Calculated properties

crystal, space group, system, functional, average DOS within approximately ±0.2 eV of the Fermi level [states/eV per atom]
ScRhCu2 (100), #139, 3.7 Å slab, r²SCAN, 0.382
Ta2Nb2CN3 (11-20), #164, 6.1 Å slab, optB88-vdW, 0.616